DFT results

With PET-OMat-S (machine-learned potential), we obtain for BaSrIrZn6 (No. 156) (remark: doubtful: it relaxed to a cell whose proportions differ from the given one's by over 8%) a VRH shear modulus G of 8.73 GPa, an aggregate Young's modulus Y (VRH) of 24.24 GPa, a C11 of 49.54 GPa, a C12 of 19.92 GPa, a C13 of 34.81 GPa and a C33 of 62.36 GPa.
With MACE-MPA-0 (machine-learned potential), we obtain for VFe4AlSi2 (R3m) (R3m order with 25% unlike pairs) a VRH shear modulus G of 120.8 GPa, an aggregate Young's modulus Y (VRH) of 309.3 GPa, a highest Gamma-point phonon wavenumber of the calculated cell of 355.6 1/cm, an energy per atom referenced to the R-3m-ordered phase with 100% unlike pairs of 50.91 meV per atom, a ν_VRH of 0.280 and a polycrystalline longitudinal elastic wave velocity vl of 7.605 km/s.